Within HISS, interstitial-type H defect near the boundary of non-crystalline Al2O3 on non-crystalline SiO2 (2.1 Å from interface 1 in a-Al2O3, bonded to 1 O for q = +1 and to 2 Al for q = -1) (remark: one site in one model; its depth differs with its charge; the same calculation in HSE06 missed its lab check) is found to have an E(+1/-1) − EV, with EV of amorphous Al2O3 of 4.12 eV.